Simulation summary

crystal; space group; functional; result
AgGaSeTe; No. 24; SevenNet-l3i5 (machine-learned potential); formation energy -0.37 eV per atom
V-W compound V3W5; No. 123; r²SCAN; resistivity at 300 K 5.1 μΩ cm
Ta2NbRu3Ni3Cu3; P-1; HSE; volume 13.2 Å³ per atom
Sc2Cl2I3Br; No. 1; LDA; volume 31.4 Å³ per atom